Q: What does SOGGA give for a (010)-oriented surface of orthorhombic In$_3$ZrHf$_2$ (Cmmm) (slab thickness = 13.1 Å)?
A: The calculated E$_{gap}$ is 0.00 eV.

Q: What does HSE06 give for a (110)-oriented surface of tetragonal Au$_2$Zr$_3$Hf (P4mm) (slab thickness = 6.9 Å)?
A: The calculated E$_{gap}$ is 0.00 eV.

Q: What does HSE06 give for the (010) surface of BaMgSi (Pnma) (11.9 Å film)?
A: The calculated E$_{gap}$ is 0.40 eV.

Q: What does HSE06 give for a (101)-oriented surface of tetragonal Fe$_2$BaSi$_2$ (I4/mmm) (slab thickness = 3.8 Å)?
A: The calculated E$_{gap}$ is 0.00 eV.

Task: estimate the HSE06 result for Zr6PdTe2 (P-62m).
Answer: calculated E$_{gap}$ 0.00 eV

Q: What does HSE06 give for orthorhombic Bi$_4$O$_4$TeS (Cmmm)?
A: The calculated E$_{gap}$ is 0.86 eV.

Q: What does r2SCAN give for a slab model of the (110) surface of Zn$_3$PtCa (t$_{film}$ ≈ 10 Å, surface ∥ parent {112}_tet, Li replacing the outermost Ca)?
A: The calculated E$_{gap}$ is 0.00 eV.

Q: What does HSEsol give for a slab model of the (11$\bar{2}$0) surface of HgCd$_2$MgTe$_4$ (around 9 angstroms thick, outermost tellurium swapped out for sulfur)?
A: The calculated E$_{gap}$ is 1.67 eV.

Q: What does HSE06 give for a (10$\bar{1}$0)-oriented surface of hexagonal Sn$_5$Mg (P$\bar{6}$2m) (slab thickness = 19.7 Å)?
A: The calculated E$_{gap}$ is 0.00 eV.

Q: What does PBEsol give for a (100)-oriented surface of tetragonal CeSbTe (P4/nmm) (slab thickness = 8.6 Å)?
A: The calculated E$_{gap}$ is 0.00 eV.

Task: estimate the r2SCAN result for a (110) film of MgCu5 (about 10 Å thick ({311} on the underlying cubic axes), with Ag for the outermost Cu).
Answer: calculated E$_{gap}$ 0.00 eV

Q: What does r2SCAN+D3(BJ) give for monoclinic GaAlGe$_2$Se$_2$ (P2/m)?
A: The calculated E$_{gap}$ is 0.93 eV.

Q: What does HSE06 give for a (100)-oriented surface of C49 HfGe$_2$ (slab thickness = 7.6 Å)?
A: The calculated E$_{gap}$ is 0.00 eV.
When bulk HfGe2 (Cmcm) is measured, the band gap is 0 eV (a metal, no gap).

Task: estimate the PBEsol result for a (110)-oriented surface of orthorhombic HfO$_2$ (Pca2$_1$) (slab thickness = 7.2 Å).
Answer: calculated E$_{gap}$ 3.90 eV
In experiments on bulk HfO2 (phase not stated), the band gap is 5.65 eV (300 K).

Q: What does r2SCAN give for a (010)-oriented surface of monoclinic Zr$_8$CN$_2$ (C2/m) (slab thickness = 3.8 Å)?
A: The calculated E$_{gap}$ is 0.00 eV.

Task: estimate the HSE06 result for a (010)-oriented surface of orthorhombic GaCuAu$_4$ (Cmmm) (slab thickness = 5.4 Å).
Answer: calculated E$_{gap}$ 0.00 eV

Q: What does rev-vdW-DF2 give for Sn3S5Se (Cm)?
A: The calculated E$_{gap}$ is 0.95 eV.

Task: estimate the HSE06 result for a (100)-oriented surface of monoclinic CoV$_{10}$ (C2/m) (slab thickness = 10.4 Å).
Answer: calculated E$_{gap}$ 0.00 eV

Task: estimate the HSEsol result for a (010)-oriented surface of monoclinic Ga$_5$InMg$_6$ (C2/m) (slab thickness = 19.3 Å).
Answer: calculated E$_{gap}$ 0.00 eV

Q: What does LDA give for a (110)-oriented surface of orthorhombic Zr$_6$Hf$_3$N (Cmc2$_1$) (slab thickness = 8.3 Å)?
A: The calculated E$_{gap}$ is 0.00 eV.

Q: What does HSE06 give for a (100)-oriented surface of tetragonal Ga$_2$AuPdCa (P4/nmm) (slab thickness = 6.3 Å)?
A: The calculated E$_{gap}$ is 0.00 eV.

Q: What does HSEsol give for the (11-20) surface of CsZnInCl6 (P312) (9.7 Å film)?
A: The calculated E$_{gap}$ is 4.87 eV.

Task: estimate the HSE06 result for the (100) surface of ScMnSi (P4/nmm) (5.6 Å film).
Answer: calculated E$_{gap}$ 0.00 eV

Q: What does r2SCAN give for the (0001) surface of WCuAl (P3112) (4.2 Å film)?
A: The calculated E$_{gap}$ is 0.00 eV.